With ωB97M-V//r2SCAN+rVV10, we obtain for the reaction N-H* + HfCp(NMe2)3 → N-Hf(C5H5)(NMe2)2* + HNMe2 (HfCp(NMe2)3 = (cyclopentadienyl)tris(dimethylamido)hafnium) at a full inhibitor layer of butylamine (bound by BuNH2 → C4H11N*; 1.7 per nm²) on a-Si₃N₄ with an areal density of 4.3 per nm² for NH₂ and 4.3 per nm² for NH (1.16 nm² surface unit cell) (remark: not checked against measurements; its edge-sharing tetrahedra may be unusually reactive; one patch of a glass that a learned potential made; the separated products may be too high; the slab has a lower form) an E(separated products) − E(separated reactants) of -0.79 eV.
Calculations on the reaction Cl* + H* → HCl(g) (recombinative desorption) at two bonded surface atoms (Ga-Cl and N-H) on otherwise clean GaN(10-10) (1.32 nm² cell) with RPBE//r2SCAN+rVV10 (remark: not checked against measurements) yield a ΔE_rxn (separated products) of 2.52 eV.
With rev-vdW-DF2//r2SCAN+rVV10, we obtain for the etch step *PtF4 + *F → PtF5(g) (the Pt is an adatom, and takes F from the terrace) on Pt(111) with 3.7 F per nm² on its terrace (1.07 nm² cell) (remark: not checked against measurements; other bonds change too) an energy change of the surface reaction up to the adsorbed products, without desorption of 0.02 eV.
Calculations on the reaction O-SiH(NMe2)2* + O → O-Si(NMe2)2* + OH (hydrogen abstraction by a radical; following O-H* + SiH(NMe2)3 → O-SiH(NMe2)2* + HNMe2; the grafted Si is bonded to one O of the surface) on α-cristobalite SiO₂(101) with 4.9 single Si-OH groups per nm² (surface cell area 1.63 nm²) with RPBE//r2SCAN+rVV10 (remark: not checked against measurements; other bonds change too) yield an E(separated products) − E(separated reactants) of -0.58 eV.
With r2SCAN on r2SCAN+rVV10 geometries, we obtain for the reaction Si-O + HBr → Si-Br + H-O of one molecule with one Si-O bond in methylated silica glass (SiCOH) with three Si atoms for every two methyl groups (simulation cell Si₂₇C₁₈O₄₅H₅₄) (averaged over 3 representative bonds) (remark: the same calculation in r2SCAN+rVV10 missed its lab check on reaction energies; the glass is a bond-switching model) a ΔE_rxn (vs. free molecule + empty glass, negative = favourable) of 0.84 eV.
Calculations on the etch step *OH + *OH → *O + H2O(g) (H2O forming from OH and a neighbouring OH; once the site has reacted with 2 HBr) on pristine TiO₂-terminated (001) facet of SrTiO₃ in its tetragonal phase (surface unit cell of 1.21 nm²) with r2SCAN+rVV10 (remark: not checked against measurements; other bonds change too; the initial surface may have a lower form) yield a reaction energy to separated products at the most favorable site found of 1.55 eV.
Calculations on the dissociation of adsorbed SiH₂Br₂ into adsorbed SiH₂Br and Br on Mo(110) with RPBE//rev-vdW-DF2 (remark: not checked against measurements) yield a ΔE_r (each adsorbed species calculated separately) of -1.16 eV.
With rev-vdW-DF2//r2SCAN+rVV10, we obtain for the reaction [C5H7O2]* + HfI4 → I* + [C5H7O2]HfI3* at a full inhibitor layer of acetylacetone (enol) (bound by Hacac + OH* → C5H7O2* + H2O; 3.3 per nm²), less one molecule per cell, on amorphous HfO₂ with 6.7×10¹⁴ OH/cm² (1.19 nm² surface unit cell) (remark: not checked against measurements; one patch of a glass that a learned potential made) a reaction energy from the separated reactants to the adsorbed products of 0.33 eV.
With rev-vdW-DF2, we obtain for the reaction N2H4* → 2 NH2* on Ru(10-11) (remark: not checked against measurements) a ΔE_r (each adsorbed species calculated separately) of -2.09 eV.
Calculations on CH₂N* → HCN* + H* on the Si-terminated CoSi₂(111) surface with RPBE//rev-vdW-DF2 (remark: not checked against measurements) yield a ΔE_r (each adsorbed species calculated separately) of 0.32 eV.
Calculations on the AlH(CH₃)₂Br* → AlH(CH₃)Br* + CH₃* reaction on aluminum-terminated γ-TiAl(110) with rev-vdW-DF2 (remark: this method puts whole depositions too far uphill; a bond is so stretched that an adsorbate may be little more than its pieces) yield a ΔE_r (each adsorbed species calculated separately) of 0.02 eV.
With rev-vdW-DF2//r2SCAN+rVV10, we obtain for the reaction MoO2Cl2 → MoOCl2* + O* at a full inhibitor layer of acetylacetone (enol) (bound by Hacac → C5H7O2* + ½ H2; 2.7 per nm²), less one molecule per cell, on bare Co(0001) (1.47 nm² cell) (remark: not checked against measurements) a reaction energy from the separated reactants to the adsorbed products of -1.48 eV.